Calculated properties

According to DFT (PBE), orthorhombic SnTiSi₂O₈ [Pmmm] has a bulk modulus of 218 GPa.